Calculated properties

ZrSSe (C2/m, monoclinic); rev-vdW-DF2; volume: 24.1 Å³ per atom
Al$_{3}$Pd$_{4}$Si (R3, rhombohedral); DFT-r2SCAN; volume: 14.2 Å³ per atom
YIn3O6 (R3); PET-OMat-S (machine-learned potential); volume: 13.7 Å³ per atom
LiPd$_{3}$ (Pm$\bar{3}$m, cubic); revPBE; calculated band gap: 0.00 eV
ZnPb$_{2}$Se$_{3}$ (I4/mmm, tetragonal); DFT-PBE; density: 7.243 g/cm³; mean distance to the nearest neighbour: 2.664 Å; lattice constant a: 4.327 Å; lattice constant c: 17.55 Å; mean distance from the Se site to its first shell of neighbours: 2.862 Å
monoclinic hafnium oxide (P2$_{1}$/c, monoclinic), (100) in-plane biaxial strain of -1.5%, no out-of-plane cell relaxation; DFT-PBEsol; energy relative to the unstrained cell: 7.831 meV/atom; mean in-plane stress, positive in tension: -7.538 GPa
Sn$_{2}$Ti$_{2}$S$_{7}$Se (P3m1, trigonal), +1.6% strain along [1$\bar{1}$00], no Poisson relaxation; PET-OMat-S+D3(BJ) (machine-learned potential) (remark: doubtful: the cells may differ in a second way, such as a distortion that only some of them made, so their differences needn't come from the stated change); energy relative to the unstrained cell: 2.094 meV/atom; uniaxial stress, positive in tension: 1.951 GPa
Ga$_{4}$InSb$_{5}$ (R3m, rhombohedral), biaxially strained by -2% in the (0001) plane; DFT-PBEsol; energy relative to the unstrained cell: 8.498 meV/atom; mean in-plane stress, positive in tension: -2.303 GPa
HgSO$_{4}$ (mercuric sulfate) (Pmn2$_{1}$, orthorhombic); PW91 (remark: doubtful); hole mass (harmonic mean over directions): 1.500 m_e
WNbS$_{4}$ (Cm, monoclinic), -1.5% uniaxial strain parallel to [010]; optB88-vdW; density of states within about 0.2 eV of the Fermi level: 0.507 states/eV per atom; energy relative to the unstrained cell: 2.657 meV/atom; uniaxial stress, positive in tension: -3.008 GPa
Fe$_{2}$Sr$_{2}$OS$_{2}$F$_{2}$ (I4/mmm, tetragonal), +1% uniaxial strain parallel to [100]; revTPSS; magnetic moment: 0.88 μB per atom
SnGeSe4 (I-4); MS2; electron effective mass: 0.29 electron masses